harmonic transition-state theory on optB88-vdW//rev-vdW-DF2 predicts that the elementary step Al(dmap)(CH3)* → Al(CH3)* + dmap* on Ni2Al3(10-11) (Al termination) (dmap: 1-dimethylamino-2-propoxide) (remark: the same calculation in rev-vdW-DF2 missed its lab check on barriers; DFT didn't follow the whole path) has a log10(kf/s⁻¹) at 200 °C of 2.2, a log10(kf/s⁻¹) at 300 °C of 4.0, a log10(kf/s⁻¹) at 400 °C of 5.3 and a log₁₀(k_−1/s⁻¹), reverse step, per site with θ = 1 for each reacting adsorbate, T = 300 °C of 1.9. RPBE-D3//r2SCAN+rVV10 predicts that adsorbed CHF3 on Si(111):CH3 with every surface Si site bearing one CH3 (not dissociated, surface concentration 0.87E14 cm-2) (remark: not checked against measurements) has an energy of adsorption, negative when adsorption is favorable of -0.12 eV. HSE06 predicts that an O vacancy with added 2 H near the interface of SiO2 on the polar faces of 4H-SiC (3.1 Å into the amorphous SiO2 from interface 1, the Si face (0001) of 4H-SiC against SiO2) (remark: one site in one model; the passivant doesn't stay bonded at the defect) has a net spin moment, q = +4 of 0.00 Bohr magnetons. binary-encounter-Bethe (BEB) theory on G0W0 levels//ωB97X-D3(BJ) predicts that gaseous LiI (name: lithium iodide) (remark: not checked against measurements) has a total electron-impact ionization cross section at 10 eV of 1.06 Å², a total electron-impact ionization cross section at 12 eV of 2.75 Å², a total electron-impact ionization cross section at 15 eV of 4.76 Å², a total electron-impact ionization cross section at 20 eV of 6.89 Å², a total electron-impact ionization cross section at 30 eV of 8.90 Å² and a total electron-impact ionization cross section at 50 eV of 9.38 Å². r2SCAN ΔSCF on r2SCAN+rVV10 geometries gives a C atom (bonded to 3 C and Ru) of intact adsorbed Ru(EtCp)2 on bare cubic TaN(100), distorted (coverage 0.65 per nm²) (remark: its lab check passed, but had no case like this; the thin slab distorts; the surface is metastable, as it has a lower form; a lower magnetic state wasn't used; partly dissociated, with a bond stretched by over 18%; the slab is probably too thin, so it may be 0.4 eV off; a bond of the surface opens) a C 1s binding energy (referenced to the Fermi level, calibrated to one measured line) of 284.86 eV. HSE06 gives H_i close to the Ge(001)–Al2O3 boundary (0.9 Å into the amorphous Al2O3 from interface 1, the upper (001) face of Ge against Al2O3, bonded to 1 O at charge +1, bonded to 1 O at charge -1) (remark: one site in one model; a metastable level; includes a wider rearrangement of the stack; the H stays a proton, with its electrons on the stack's own atoms; this method missed its lab check; includes rebonding) a total mass-weighted displacement, +1/0 of 11.4 amu^½ Å. rev-vdW-DF2 predicts that SiI2OCH(CH3)2 on Si/Ti-terminated Ti5Si3(0001) (remark: the program warned about an electronic state; some starts fell apart, so it may be short-lived) has a net adsorbate charge (Bader partitioning of the electron density) of -0.83 e, a ΔΦ (after minus before adsorption) at one adsorbate per 1.44 nm² of -0.43 eV and a highest harmonic wavenumber of the adsorbate of 3022 cm^-1. rev-vdW-DF2 predicts that Si-for-Se substitution in a freestanding 1T-phase SnSe2 monolayer (remark: one charge is never the lowest in HSE06 (negative U); such values missed their lab check) has a transition level ε(2-/-) measured from the VBM of 1.38 eV, a transition level ε(2-/-) measured down from the CBM of -0.67 eV and a vacuum-referenced (-1/-2) charge transition level of -4.79 eV. harmonic transition-state theory on RPBE//rev-vdW-DF2 predicts that *IrH(CO)4 → *Ir(CO)4 + *H on NH*-precovered Ir(111), 5.8 NH* nm⁻² (lateral cell area: 1.03 nm²) (remark: the layer rearranges into a higher form than its reference, and a lower one may exist; an adsorbed state may be short-lived; may be too fast, as any rise to the separated fragments isn't counted) has a log10(kf/s⁻¹) at 200 °C of 12.4, a log10(kf/s⁻¹) at 300 °C of 12.6 and a log10(kf/s⁻¹) at 400 °C of 12.7. rev-vdW-DF2 gives an ordered monolayer of the thiol C10H5F17S (R-SH → RS* + ½ H2, R = 1H,1H,2H,2H-perfluorodecyl) on bare Re(0001) surface (Γ = 3.81 molecules nm⁻², 1/cell) (remark: this kind of calculation missed its lab check; such tilts were far too large) an off-normal tilt of the molecular chains of 13 °. r2SCAN+rVV10 gives the reaction O-H* + SnBr4 → O-SnBr3* + HBr (first ligand exchange) on amorphous InGaZnO4 with 6.9 × 10¹⁴ OH groups/cm² (lateral cell size 1.16 nm²) (remark: this method missed its lab check on barriers; a higher saddle may lie on the way; a lower path may exist; no saddle was found; one patch of a glass that a learned potential made; other bonds change too) an E(TS) − E(adsorbed reactants) of 1.33 eV and an overall barrier for reaction and desorption, taken as the largest uphill energy difference from any earlier to any later state of 1.33 eV. r²SCAN predicts that the 6 Zn atoms in amorphous In-Ga-Zn-O (In:Ga:Zn = 10:1:1) (pristine, quenched model 7) (remark: not checked against measurements; a learned potential made the glass) has an rms deviation of per-atom initial-state Zn 1s shifts from their mean of 0.31 eV, a lowest initial-state Zn 1s core-level shift (CLS) with respect to the mean binding energy of -0.43 eV and a most positive initial-state Zn 1s chemical shift from the average binding energy of these zinc atoms of 0.42 eV. r²SCAN predicts that a Zn atom (bonded to 4 O; 2.96 Å from the defect) at an O vacancy (charge +2; the missing O was bonded to 2 Ga and 1 Zn; nearest metals Ga at 1.6 Å, Ga at 2.0 Å, Zn at 2.0 Å, Zn at 3.0 Å and Zn at 3.4 Å) in a-Ga-Zn-O (cation ratio Ga:Zn = 1:1) (remark: such values missed their lab check; a learned potential made the glass; includes a lasting rearrangement of the glass) has an electric quadrupole interaction constant C_Q(⁶⁷Zn) of 20.7 MHz and an asymmetry parameter η of the electric field gradient tensor of 0.34. rev-vdW-DF2 predicts that SiHI2 adsorbed on the I-precovered (5.2 nm⁻²), Ni/Si-terminated NiSi(111) surface (lateral cell area: 1.16 nm²) (remark: this method missed its lab check on clean surfaces; the layer rearranges into a higher form than its reference, and a lower one may exist; an adsorbed state may be short-lived) has an E_f [HI(g)/SiH4(g)/H2(g) reference] of -1.59 eV and a change in adsorbate binding energy from the clean surface (positive = weakened, negative = strengthened) of 1.20 eV. r²SCAN predicts that (10-11) cleavage of Mg (magnesium metal) in P6_3/mmc (split where the atomic layer spacing is 2.02 Å) has a decohesion stress at 0.15 Å opening without atomic relaxation of 3.53 GPa, a decohesion stress at 0.3 Å opening without atomic relaxation of 5.94 GPa, a decohesion stress at 0.45 Å opening without atomic relaxation of 7.41 GPa, a decohesion stress at 0.6 Å opening without atomic relaxation of 8.18 GPa, a decohesion stress at 0.74 Å opening without atomic relaxation of 8.39 GPa and a decohesion stress at 0.8 Å opening without atomic relaxation of 8.36 GPa. r²SCAN gives interstitial Ti in cubic La2O3 in Ia-3 a nearest-neighbour distance dNN of Ti (neighbour: O), charge +4 of 1.82 Å, a nearest-neighbour distance dNN of Ti (neighbour: O), charge +3 of 1.92 Å, a nearest-neighbour distance dNN of Ti (neighbour: O), charge +2 of 2.04 Å, a nearest-neighbour distance dNN of Ti (neighbour: O), charge +1 of 2.33 Å and a nearest-neighbour distance dNN of Ti (neighbour: O), charge 0 of 2.29 Å. r²SCAN gives an In atom (bonded to 6 O at 2.09 to 2.34 Å) in amorphous In-Ga-Zn-O (In:Ga:Zn = 2:1:3) (pristine, quenched model 7) (remark: such values missed their lab check, which had only other elements; a learned potential made the glass; the sign means little, as η is near 1) a nuclear quadrupole interaction constant C_Q(¹¹⁵In) of -192 MHz and an asymmetry parameter η of the electric field gradient tensor of 0.90. HISS predicts that a complex of a substitutional P impurity and a substitutional Bi impurity in Ge (germanium) (net spin moment: 1 μB for charge +1, 0 μB for charge 0) (remark: one charge is never the lowest (negative U); it has rearranged away from the named sites) has an offset ΔQ of the potential energy curve minima for charge states +1 and 0 of 6.03 amu^½ Å and a max. atomic displacement, +1/0 of 0.76 Å. PBEsol on r2SCAN+rVV10 geometries predicts that a (110) superlattice of perovskite SrTiO3 and CaTiO3 (3 and 1 cation planes in turn, stress-free, space group Pnc2, pseudocubic axes a ≤ b) (remark: this method missed its lab check) has an electronic dielectric constant along a of 6.22, an optical dielectric constant along the b axis of 6.22 and a clamped-ion dielectric constant in the c direction of 5.92. HSE06-D3//r2SCAN+rVV10 predicts that SiH2Cl2 adsorbed on amorphous Ta2O5 with 4.7 OH per nm² (coverage 0.79 per nm², reacted: split into SiH2Cl (on O) and Cl (on Ta), 1 Si-Cl bond opened) (remark: not checked against measurements; one small patch, and a learned potential made the glass; the surface is metastable, as it has a lower form; other products may be lower) has a reactive adsorption energy E_ads vs. gas-phase adsorbate (more negative = stronger binding) of -1.89 eV. DD-PBE0 on HSE06 geometries predicts that a complex of substitutional P on the N site and substitutional Cd on the Ga site in GaN (gallium(III) nitride) (charge 0, spin 1/2, about Cs symmetry, nucleus: Ga with 3 N at 1.92 to 1.93 Å and 1 P at 2.23 Å, 2.23 Å from the atom with the most spin) has a ⁶⁹Ga quadrupolar coupling constant CQ of 13.5 MHz and a local spin population from Voronoi analysis of 0.006 electrons. r²SCAN gives Li_i migration in Ti (titanium) in P6_3/mmc a magnetic moment of Li at the transition state of 0.02 Bohr magnetons, a V_rel (saddle point) of 15.0 Å^3 and a shortest Li–Ti separation in the transition-state geometry of 2.38 Å. rev-vdW-DF2 predicts that the reaction SiN(CH3)2* + H* → HN(CH3)2* + Si* on Si-terminated ZrSi2(021) (axes c < a < b) (remark: the saddle is only one stage's, and another may be higher; DFT didn't follow the whole path) has a N-Si bond length in the transition state (breaking bond) of 1.88 Å, a N-H bond length in the transition state (forming bond) of 1.54 Å, a magnitude of the TS imaginary frequency with the slab atoms held fixed of 1224 cm^-1, a total net Bader charge of the adsorbed species in the TS geometry of -0.26 e and a zero-point energy correction to the forward activation energy of -0.06 eV. rev-vdW-DF2 gives an ordered monolayer of the phosphonic acid C4H11O3P (R-PO(OH)2 → RPO3H* + ½ H2, R = butyl) on unfunctionalized RuAl(110) (Γ = 3.99 molecules nm⁻², 1/cell) (remark: this kind of calculation missed its lab check; r2SCAN+rVV10's magnetism here may be an artefact; such tilts were far too large) an off-normal tilt of the molecular chains of 49 °. rev-vdW-DF2//r2SCAN+rVV10 predicts that the reaction O-H* + GaMe3 → O-GaMe2* + CH4 (first ligand exchange) on hydroxylated monoclinic HfO2 (-111) with terminal and bridging OH densities of 2.3 and 2.3 nm⁻² respectively (lateral cell size 1.31 nm²) (remark: not checked against measurements) has an overall reaction energy at the most favourable site found (isolated reactants → isolated products) of -1.99 eV. ωB97M-V/SMD//B3LYP-D4 predicts that the second intermediate in the aqueous cleavage of the Si-Si bond of SiF3-SiH2OH (a cluster model of silicon) by F⁻ (3 further explicit waters, etchant at 1 mol/L, associative path; at this point: with the bond broken and a new group on the center) has an IAO partial charge of the central Si of 2.05 e, an IAO partial charge of the leaving silicon atom of 0.14 e and a Wiberg bond index of the newly formed Si–O bond of 0.70. harmonic transition-state theory on r2SCAN+rVV10//rev-vdW-DF2 predicts that the reaction SiH3N(CH3)2* → N(CH3)2* + SiH3* on Si-terminated CoSi2(111) precovered with 3.4 (EtCp) per nm² (lateral cell area: 1.49 nm²) (remark: the same calculation in rev-vdW-DF2 missed its lab check on clean surfaces' barriers; the layer has a lower arrangement that the search missed; may be too fast, as any rise to the separated fragments isn't counted) has a log10(kf/s⁻¹) at 200 °C of -5.9, a log10(kf/s⁻¹) at 300 °C of -3.2, a log10(kf/s⁻¹) at 400 °C of -1.3 and a log10 of the reactive uptake coefficient at 300 °C, excluding site blocking by the layer of -16.1. HSE06-D3//r2SCAN+rVV10 predicts that Cl2 adsorbed on Si0.5Ge0.5(100), with OH on each dimer's Si and H on its Ge, on alternate sides of the row (coverage 0.82 per nm², reacted: split into Cl (on Ge) and Cl (on Si), 1 Cl-Cl bond opened) (remark: not checked against measurements; one random arrangement of the alloy; other products may be lower) has a reactive adsorption energy E_ads vs. gas-phase adsorbate (more negative = stronger binding) of -3.74 eV. HSE06 gives O vacancy near the amorphous HfO2/amorphous SiO2 interface (model 2) (1.2 Å into the amorphous SiO2 from interface 1, total charge 0, reaction: Si-Si + H2O → Si-OH + H-Si) (remark: one path at one site in one model; not checked against measurements) a relative energy of the initial state (zero: separated neutral site and H2O gas molecule) of -0.16 eV, a transition-state energy, ETS, with the bare neutral site and H2O in the gas phase as the energy zero of 1.99 eV and an EFS relative to neutral site + H2O(g) of -0.25 eV. RPBE//rev-vdW-DF2 gives the surface reaction SiH3Cl* → SiH2Cl* + H* over MnP-structured RhSi(011), Si-terminated, axes b < a < c, with a preadsorbed F density of 15.2 per nm² (lateral cell area: 1.58 nm²) (remark: the surface itself rearranges; the layer rearranges into a lower form than its reference; an adsorbed state may be short-lived; the layer has a lower arrangement that the search missed; counts from the reactant's rearranged layer; the top may be too high, as its layer is in a higher form than the reactant's; may include a further rebuilding of the surface; the layer is metastable; a lower path, on which other bonds change too, may exist; only an estimate, as no saddle converged; a reactant or product has no intact minimum; the reactant is unbound in this method, so this means little) an activation energy from the adsorbed reactant of 3.18 eV. PBE0-D3(BJ) on r2SCAN+rVV10 geometries gives the reaction S-S + H2 → S-H + H-S of one molecule with one S-S bond in amorphous-phase GeS2 (at the bond giving the lowest saddle point located) (remark: barely checked against measurements; a learned potential made the glass; probably about 0.2 eV too low, to judge by coupled cluster on molecules) an activation energy relative to the molecule's lowest-energy state next to the bond of 2.24 eV. r²SCAN gives Li on Mg's site next to Sc on Mg's site in MgO in Fm-3m (charge 0, atom: Sc with 6 O at 2.06 to 2.15 Å, part of the defect) a QTAIM atomic charge of Sc in the ground state of 2.01 e.